Ba4Nb3O10 (space group I4/mmm) | r2SCAN | crystal elongation from the Wulff construction: 1 | Wulff shape flatness: 2.24 | area fraction of the dominant facet family in the Wulff shape: 54 % | mean specific surface energy of the Wulff polyhedron: 0.82 J/m² | 5 nm particle formation energy: -2.969 eV per atom | sphericity Ψ of the equilibrium particle shape: 0.80
Cu6ZnIn (space group Pmm2) | r2SCAN | crystal elongation from the Wulff construction: 1.06 | Wulff shape flatness: 1.04 | area fraction of the dominant facet family in the Wulff shape: 27 % | mean specific surface energy of the Wulff polyhedron: 1.29 J/m² | 5 nm particle formation energy: 0.106 eV per atom | sphericity Ψ of the equilibrium particle shape: 0.94
tetragonal La10Sn4O3 (space group I4/mmm) | r²SCAN+rVV10 | crystal elongation from the Wulff construction: 1 | Wulff shape flatness: 1.251 | area fraction of the dominant facet family in the Wulff shape: 30 % | mean specific surface energy of the Wulff polyhedron: 0.94 J/m² | 5 nm particle formation energy: -1.422 eV per atom | sphericity Ψ of the equilibrium particle shape: 0.93
YScO2 (space group R-3m) | r²SCAN+rVV10 | crystal elongation from the Wulff construction: 1.25 | Wulff shape flatness: 1 | area fraction of the dominant facet family in the Wulff shape: 69 % | mean specific surface energy of the Wulff polyhedron: 1.155 J/m² | 5 nm particle formation energy: -3.041 eV per atom | sphericity Ψ of the equilibrium particle shape: 0.89
La8P4S3 (space group C2/m) | r²SCAN+rVV10 | crystal elongation from the Wulff construction: 1.01 | Wulff shape flatness: 1.002 | mean specific surface energy of the Wulff polyhedron: 0.82 J/m² | 5 nm particle formation energy: -1.764 eV per atom | sphericity Ψ of the equilibrium particle shape: 0.81
monoclinic TiTa2Se4 (space group C2/m) | r²SCAN+rVV10 | crystal elongation from the Wulff construction: 1 | Wulff shape flatness: 1.72 | area fraction of the dominant facet family in the Wulff shape: 46 % | mean specific surface energy of the Wulff polyhedron: 0.80 J/m² | 5 nm particle formation energy: -0.901 eV per atom | sphericity Ψ of the equilibrium particle shape: 0.83
trigonal Ti8Sn4ON3 (space group P-3m1) | r2SCAN | crystal elongation from the Wulff construction: 1.17 | Wulff shape flatness: 1 | area fraction of the dominant facet family in the Wulff shape: 41.6 % | mean specific surface energy of the Wulff polyhedron: 1.23 J/m² | 5 nm particle formation energy: -1.074 eV per atom | sphericity Ψ of the equilibrium particle shape: 0.93
monoclinic ScHf3Si4 (space group Pm) | r²SCAN+rVV10 | crystal elongation from the Wulff construction: 1.06 | Wulff shape flatness: 1.091 | area fraction of the dominant facet family in the Wulff shape: 32 % | mean specific surface energy of the Wulff polyhedron: 1.94 J/m² | 5 nm particle formation energy: -0.604 eV per atom | sphericity Ψ of the equilibrium particle shape: 0.93
rhombohedral Pb3Nb4O13 (space group R3m) | r2SCAN (remark: with most of the surface rearranged) | crystal elongation from the Wulff construction: 1
tetragonal Mn2Ga3 (space group P4/m) | r2SCAN | crystal elongation from the Wulff construction: 1.03 | Wulff shape flatness: 1 | mean specific surface energy of the Wulff polyhedron: 0.913 J/m² | 5 nm particle formation energy: -0.064 eV per atom | sphericity Ψ of the equilibrium particle shape: 0.88
BaCu2Al3 (space group Cmcm) | r²SCAN+rVV10 | crystal elongation from the Wulff construction: 1.14 | Wulff shape flatness: 1.01 | area fraction of the dominant facet family in the Wulff shape: 33 % | mean specific surface energy of the Wulff polyhedron: 1.188 J/m² | 5 nm particle formation energy: -0.157 eV per atom | sphericity Ψ of the equilibrium particle shape: 0.94
ScCrC2 (space group P63/mmc) | r²SCAN+rVV10 | crystal elongation from the Wulff construction: 1.15 | Wulff shape flatness: 1 | area fraction of the dominant facet family in the Wulff shape: 40 % | mean specific surface energy of the Wulff polyhedron: 2.36 J/m² | 5 nm particle formation energy: -0.221 eV per atom | sphericity Ψ of the equilibrium particle shape: 0.95
stannite Cu2CdSnSe4 (space group I-42m) | r²SCAN+rVV10 | crystal elongation from the Wulff construction: 1 | Wulff shape flatness: 1.38 | area fraction of the dominant facet family in the Wulff shape: 25 % | mean specific surface energy of the Wulff polyhedron: 0.54 J/m² | 5 nm particle formation energy: -0.330 eV per atom | sphericity Ψ of the equilibrium particle shape: 0.94
Er5Pt2Bi (space group I4/mcm) | r²SCAN+rVV10 | crystal elongation from the Wulff construction: 1 | Wulff shape flatness: 1.23 | area fraction of the dominant facet family in the Wulff shape: 19 % | mean specific surface energy of the Wulff polyhedron: 1.28 J/m² | 5 nm particle formation energy: -0.819 eV per atom | sphericity Ψ of the equilibrium particle shape: 0.96
orthorhombic Ta2NiS5 (space group Cmcm) | r²SCAN+rVV10 | crystal elongation from the Wulff construction: 1.39 | Wulff shape flatness: 3.97 | area fraction of the dominant facet family in the Wulff shape: 64 % | mean specific surface energy of the Wulff polyhedron: 0.37 J/m² | 5 nm particle formation energy: -0.981 eV per atom | sphericity Ψ of the equilibrium particle shape: 0.64
orthorhombic YFe10Si2 (space group Immm) | r2SCAN | crystal elongation from the Wulff construction: 1.01 | Wulff shape flatness: 1.03 | mean specific surface energy of the Wulff polyhedron: 2.129 J/m² | 5 nm particle formation energy: 0.023 eV per atom | sphericity Ψ of the equilibrium particle shape: 0.98